DFT results

Q: What does DFT (PBEsol) give for Zn2Al2N2SO (space group Pm)?
A: The effective mass of electrons is 0.23 m_e.

Q: What does DFT (r2SCAN) give for BaSbO3 (space group Pm-3m) (at 2 GPa)?
A: The unit-cell parameter a is 4.213 Å, the theoretical density is 6.820 g/cc, the average nearest-neighbor distance is 2.281 Å and the ⟨dNN⟩ (Sb site, 6-fold coordination) is 2.106 Å.

Q: What does DFT (r2SCAN) give for ZnGaNO (space group Pca2_1) (uniaxial [100] strain of +3%)?
A: The effective mass of electrons is 0.18 m_e.

Task: estimate the vdW-DF2 result for C14H9I (space group Pnma) (at 1.5 GPa) (remark: doubtful).
Answer: effective mass of electrons 1.78 m_e

Task: estimate the rev-vdW-DF2 result for TlGaSeTe (space group P-6m2).
Answer: average volume per atom 31 Å³ per atom

Q: What does DFT (PBEsol) give for In2Si2O7 (space group P21/m) (+0.75% uniaxial strain along [100])?
A: The E_strain is 0.234 meV per atom and the uniaxial stress (tension positive) is 1.004 GPa.

Q: What does DFT (LDA) give for V4AuAlB2 (space group P-6m2)?
A: The density of states within about 0.2 eV of the Fermi energy is 0.471 states/eV per atom.

Q: What does DFT (r2SCAN) give for YZn2Ga (space group Cmcm)?
A: The formation energy per atom is -0.5 eV atom⁻¹.

Task: estimate the DFT (LDA) result for HfSnPtSe6 (space group R3) (remark: doubtful: it includes the strain energy of another functional's geometry).
Answer: formation energy per atom -0.6 eV atom⁻¹

Q: What does DFT (r2SCAN) give for Cd6SnS3Se4 (space group Cm) (biaxially strained by +2% in the (001) plane)?
A: The unit-cell parameter a is 17.67 Å, the cell parameter along the b axis is 4.076 Å, the lattice parameter c is 9.657 Å, the theoretical density is 6.236 g/cc, the average nearest-neighbor distance is 2.784 Å and the minimum first-shell distance around Se is 2.783 Å.

Task: estimate the DFT (r2SCAN) result for WRu2Pt (space group Amm2) (-1% biaxial strain in the (001) plane).
Answer: average volume per atom 14 Å³ per atom

Task: estimate the DFT (r2SCAN) result for Ba4SnGeBi4 (space group Cm).
Answer: average volume per atom 39 Å³ per atom